Calculated properties

Q: What does r²SCAN give for NaZn4AsTe3 (space group #186)?
A: The magnetic moment per atom is 0.00 Bohr magnetons per atom.

Task: estimate the r²SCAN result for CsPb2Ta3O10 (space group #123).
Answer: magnetic moment per atom 0.00 Bohr magnetons per atom

Task: estimate the r2SCAN+rVV10 result for LiPaP2 (space group #14).
Answer: magnetic moment per atom 0.00 Bohr magnetons per atom

Q: What does HSE06+D3 give for RbSbO2 (space group P21/m)?
A: The magnetic moment per atom is 0.00 Bohr magnetons per atom.